Task: estimate the r²SCAN result for Y2O2(O2) (C2/m).
Answer: calculated direct band gap 4.60 eV